{"formula": "maricite-type AgMgVO4", "case": "electrons as charge carriers", "xc": "r2SCAN with spin–orbit coupling", "absolute Seebeck coefficient S(T = 900 K) at doping level N = 1e+18 cm⁻³ [uV/K]": -852, "absolute Seebeck coefficient S(T = 900 K) at doping level N = 1e+19 cm⁻³ [uV/K]": -654, "absolute Seebeck coefficient S(T = 900 K) at doping level N = 1e+20 cm⁻³ [uV/K]": -456, "absolute Seebeck coefficient S(T = 900 K) at doping level N = 1e+21 cm⁻³ [uV/K]": -261}
{"formula": "L12 NbRu3", "sg": "Pm-3m", "xc": "r2SCAN", "ΔHf [eV/atom]": -0.15}
{"formula": "lizardite-1T (Mg3Si2O5(OH)4)", "case": "positive charge carriers (holes)", "xc": "r2SCAN with spin–orbit coupling", "absolute Seebeck coefficient S(T = 900 K) at doping level N = 1e+18 cm⁻³ [uV/K]": 846, "absolute Seebeck coefficient S(T = 900 K) at doping level N = 1e+19 cm⁻³ [uV/K]": 648, "absolute Seebeck coefficient S(T = 900 K) at doping level N = 1e+20 cm⁻³ [uV/K]": 449, "absolute Seebeck coefficient S(T = 900 K) at doping level N = 1e+21 cm⁻³ [uV/K]": 250}
{"formula": "MoO2Cl2·H2O", "sg": "Pmn21", "xc": "r2SCAN and r2SCAN+rVV10", "high-frequency dielectric constant": 3.57, "ionic dielectric constant ε_ion": 2.61, "optical refractive index": 1.89, "birefringence": 0.292, "sub-gap reflectivity R": 0.095, "electronic part of the polarisability (αel) [Å³ per formula unit]": 13.2}
{"formula": "BiCrO4F", "sg": "C2/m", "xc": "r2SCAN", "mean force-constant self-term for Bi [N/m]": 167, "mean force-constant self-term for Cr [N/m]": 983, "mean force-constant self-term for O [N/m]": 246, "mean force-constant self-term for F [N/m]": 86}
{"formula": "Na3BeAlSi2O8", "sg": "P21212", "case": "positive charge carriers (holes)", "xc": "r2SCAN with spin–orbit coupling", "absolute Seebeck coefficient S(T = 900 K) at doping level N = 1e+18 cm⁻³ [uV/K]": 831, "absolute Seebeck coefficient S(T = 900 K) at doping level N = 1e+19 cm⁻³ [uV/K]": 632, "absolute Seebeck coefficient S(T = 900 K) at doping level N = 1e+20 cm⁻³ [uV/K]": 433, "absolute Seebeck coefficient S(T = 900 K) at doping level N = 1e+21 cm⁻³ [uV/K]": 230}
{"formula": "Ag3VSeS3", "sg": "R3m", "xc": "r2SCAN and r2SCAN+rVV10", "ordinary index of refraction no (E ⊥ c)": 2.405, "n (E ∥ c)": 2.348}
{"formula": "BiSc2IrO8", "sg": "Cmmm", "case": "at 600 K", "xc": "r2SCAN", "lattice thermal conductivity [W/mK]": 8.5, "isotopically pure κph [W/mK]": 8.5, "κph with boundary scattering for 100 nm grains [W/mK]": 5.9, "lattice heat diffusivity [mm²/s]": 2.7, "CV [MJ/(m³ K)]": 3.14, "heat-capacity-weighted phonon–phonon linewidth in per cent of frequency": 2.8}
{"formula": "PrZn5", "sg": "P6/mmm", "xc": "r2SCAN", "(1/ρ)(dρ/dT) at 300 K [% per K]": 0.35, "resistivity ρ at T = 77 K [μΩ-cm]": 5.9, "resistivity of a 8 nm nanowire along the most favorable of the three axes at 300 K [μΩ-cm]": 33, "current-weighted electron mean free path at 300 K [nm]": 6.3, "τ_Drude (300 K) [fs]": 8.2, "κe (Wiedemann–Franz, 300 K) [W/mK]": 25}
{"formula": "hexagonal ditantalum nitride", "sg": "P-31m", "xc": "r2SCAN", "S11 + S12 at 0 K [1/TPa]": 1.98, "0 K compliance matrix element S13 [1/TPa]": -0.82, "0 K compliance matrix element S33 [1/TPa]": 2.70}
{"formula": "Mg2GaSbO6", "sg": "R3", "case": "at 300 K", "xc": "r2SCAN", "cubic-to-harmonic force ratio in percent at classical thermal displacements": 14, "percentage of the inverse lifetime of heat-carrying phonons due to four-phonon collisions": 4, "tunnelling contribution as a percentage of thermal conductivity": 2}
{"formula": "layered lithium niobite", "xc": "r2SCAN", "average linear coefficient of thermal expansion (CTE) at 100 K [10⁻⁶/K]": 3.5, "average linear coefficient of thermal expansion (CTE) at 200 K [10⁻⁶/K]": 8.9, "average linear coefficient of thermal expansion (CTE) at 300 K [10⁻⁶/K]": 11.5, "average linear coefficient of thermal expansion (CTE) at 400 K [10⁻⁶/K]": 12.8, "average linear coefficient of thermal expansion (CTE) at 500 K [10⁻⁶/K]": 13.4, "average linear coefficient of thermal expansion (CTE) at 700 K [10⁻⁶/K]": 14.0}
{"formula": "Ba3Ge6O12N2", "sg": "P-3", "xc": "r2SCAN", "Ba RMS displacement per axis at 0 K [Å]": 0.041, "Ge RMS displacement per axis at 0 K [Å]": 0.037, "O RMS displacement per axis at 0 K [Å]": 0.062, "N RMS displacement per axis at 0 K [Å]": 0.055}
{"formula": "TbIr3B2", "sg": "P6/mmm", "case": "electrons as charge carriers", "xc": "r2SCAN with spin–orbit coupling", "remark": "The undoped crystal's own electrons and holes change the coefficient by 10 μV/K or more up to 10²¹ per cm³ at 300 K, up to 10²¹ at 600 K and up to 10²¹ at 900 K, and the second set's often at heavier doping and lower temperature too. Those values hang on the overlap, and on giving electrons and holes the same relaxation time. r2SCAN can close a real gap. In the DFT code and without spin-orbit coupling, HSE06 gives these bands no gap", "maximum power factor per unit relaxation time (PF/τ) at 300 K [×10¹⁰ W/(m K² s)]": 6.8, "maximum power factor per unit relaxation time (PF/τ) at 600 K [×10¹⁰ W/(m K² s)]": 17, "maximum power factor per unit relaxation time (PF/τ) at 900 K [×10¹⁰ W/(m K² s)]": 29}
{"formula": "Sc4RhGa12", "sg": "Im-3m", "xc": "r2SCAN", "plasma energy ħω_p [eV]": 4.0, "Fermi-surface rms of the electron group velocity [×10⁶ m/s]": 0.65, "N(EF) for both spins [per eV per atom]": 0.25, "dimensionless electron–phonon coupling (EPC) strength λ": 0.33, "transport electron-phonon coupling constant": 0.33, "energy below which phonons contribute 50% of the transport coupling constant λtr [meV]": 17}
{"formula": "Ca3Al2As4", "sg": "Pnnm", "case": "at 600 K", "xc": "r2SCAN", "κ_lat (a axis) [W/mK]": 1.3, "κL,b [W/mK]": 1.5, "phonon thermal conductivity parallel to c [W/mK]": 3.3}
{"formula": "InGaO2", "sg": "R-3m", "case": "at 300 K", "xc": "r2SCAN", "frequency below which phonons contribute 50% of κL [cm⁻¹]": 88, "frequency below which phonons contribute 90% of κL [cm⁻¹]": 230}
{"formula": "CdZnTeSe", "sg": "Cc", "xc": "HSE06 with spin–orbit coupling", "Seebeck coefficient α (undoped, direction of maximum σ, T = 900 K) [uV/K]": -539, "Seebeck coefficient S of the undoped material at 900 K along the axis of second-highest conductivity [uV/K]": -648, "Seebeck coeff. (intrinsic, 3rd most conductive direction, 900 K) [uV/K]": -693}
{"formula": "ErCu2Ge2", "sg": "I4/mmm", "xc": "r2SCAN", "phonon free energy Fph(50 K) [meV per atom]": 27, "phonon free energy Fph(100 K) [meV per atom]": 23, "phonon free energy Fph(200 K) [meV per atom]": 2, "phonon free energy Fph(298 K) [meV per atom]": -31, "phonon free energy Fph(600 K) [meV per atom]": -174, "phonon free energy Fph(1000 K) [meV per atom]": -423}
{"formula": "LiSmP4O12", "sg": "C2/c", "case": "at 600 K", "xc": "r2SCAN", "phonon thermal conductivity in the a direction inside one 100 nm grain [W/mK]": 1.6, "lattice thermal conductivity along the b axis within a single 100 nm grain [W/mK]": 1.7, "intragrain lattice thermal conductivity along c for a grain size of 100 nm [W/mK]": 1.4}
{"formula": "SrMgP3O2N5", "sg": "P21/c", "xc": "r2SCAN", "volume [A^3/atom]": 11.8}
{"formula": "ZrSnTe4", "sg": "Cmc21", "xc": "r2SCAN+rVV10 and r2SCAN", "maximum TSM electromechanical coupling k² [%]": 3.6, "thin-film piezo coefficient e31f (max.) [C/m2]": 0.21, "(e31,f²/ε)_max [GPa]": 0.41}
{"formula": "Sr3Zn2P4", "sg": "C2/m", "xc": "HSE06 with spin–orbit coupling", "intrinsic Seebeck coefficient at 300 K with DOS scattering [uV/K]": 246, "intrinsic Seebeck coefficient at 600 K with DOS scattering [uV/K]": 100, "intrinsic Seebeck coefficient at 900 K with DOS scattering [uV/K]": 45}
{"formula": "RbF·H2O", "sg": "Pnma", "xc": "r2SCAN", "rms displacement of Rb along the a axis at 298 K [Å]": 0.159, "u_rms(Rb) along b at 298 K [Å]": 0.171, "root-mean-square displacement of rubidium along the c axis at 298 K [Å]": 0.154, "rms displacement of O along the a axis at 298 K [Å]": 0.240, "u_rms(O) along b at 298 K [Å]": 0.176, "root-mean-square displacement of oxygen along the c axis at 298 K [Å]": 0.206}
{"formula": "WMoS4", "sg": "P-6m2", "xc": "r2SCAN with spin–orbit coupling", "remark": "The undoped crystal's own electrons and holes change the coefficient by 10 μV/K or more up to 10¹⁸ per cm³ at 900 K, and the second set's often at heavier doping and lower temperature too. Those values hang on the gap, and on giving electrons and holes the same relaxation time. r2SCAN usually makes a gap too narrow. HSE06 gives these bands a gap of 1.34 eV", "undoped conductivity σ along lattice vector a divided by scattering time τ at 600 K [×10¹⁸ per Ω m s]": 0.00073, "undoped conductivity σ along lattice vector a divided by scattering time τ at 900 K [×10¹⁸ per Ω m s]": 0.030, "intrinsic c-axis conductivity per unit relaxation time (σc/τ) at T = 600 K [×10¹⁸ per Ω m s]": 0.00033, "intrinsic c-axis conductivity per unit relaxation time (σc/τ) at T = 900 K [×10¹⁸ per Ω m s]": 0.014}
{"formula": "Ba5TeSe4", "sg": "Immm", "case": "electrons as charge carriers", "xc": "r2SCAN with spin–orbit coupling", "maximum power factor per unit relaxation time (PF/τ) at 300 K [×10¹⁰ W/(m K² s)]": 9.3, "maximum power factor per unit relaxation time (PF/τ) at 600 K [×10¹⁰ W/(m K² s)]": 27, "maximum power factor per unit relaxation time (PF/τ) at 900 K [×10¹⁰ W/(m K² s)]": 51}
{"formula": "Ba3CaF8", "sg": "I4/mmm", "xc": "r2SCAN", "band center of the strongest IR absorption [cm⁻¹]": 189, "IR intensity of the most intense mode [km/mol]": 1059, "total IR intensity [km/mol]": 2828, "maximum polar-mode LO frequency ωLO [cm⁻¹]": 371}
{"formula": "BaCaGa4O8", "sg": "P-31m", "xc": "r2SCAN", "high-frequency dielectric constant": 3.36, "optical refractive index": 1.83, "birefringence": 0.060, "sub-gap reflectivity R": 0.086, "electronic part of the polarisability (αel) [Å³ per formula unit]": 20.1, "maximum polar-mode LO frequency ωLO [cm⁻¹]": 884}
{"formula": "NaLi2BP2O8", "sg": "P-1", "case": "positive charge carriers (holes)", "xc": "HSE06 with spin–orbit coupling", "absolute Seebeck coefficient S(T = 300 K) at doping level N = 1e+18 cm⁻³ [uV/K]": 677, "absolute Seebeck coefficient S(T = 300 K) at doping level N = 1e+19 cm⁻³ [uV/K]": 479, "absolute Seebeck coefficient S(T = 300 K) at doping level N = 1e+20 cm⁻³ [uV/K]": 283, "absolute Seebeck coefficient S(T = 300 K) at doping level N = 1e+21 cm⁻³ [uV/K]": 110}
{"formula": "Ba2CaWO6", "sg": "Fm-3m", "case": "electrons", "xc": "r2SCAN with spin–orbit coupling", "absolute Seebeck coefficient S(T = 300 K) at doping level N = 1e+18 cm⁻³ [uV/K]": -602, "absolute Seebeck coefficient S(T = 300 K) at doping level N = 1e+19 cm⁻³ [uV/K]": -405, "absolute Seebeck coefficient S(T = 300 K) at doping level N = 1e+20 cm⁻³ [uV/K]": -214, "absolute Seebeck coefficient S(T = 300 K) at doping level N = 1e+21 cm⁻³ [uV/K]": -73}
{"formula": "MgZnSnO4", "sg": "Imma", "xc": "r2SCAN", "band center of the strongest IR absorption [cm⁻¹]": 421, "IR intensity of the most intense mode [km/mol]": 1206, "total IR intensity [km/mol]": 4104, "maximum polar-mode LO frequency ωLO [cm⁻¹]": 695}
{"formula": "Mg14CdZnO16", "sg": "P4/mmm", "case": "at 300 K", "xc": "r2SCAN", "cubic-to-harmonic force ratio in percent at classical thermal displacements": 12, "percentage of the inverse lifetime of heat-carrying phonons due to four-phonon collisions": 5}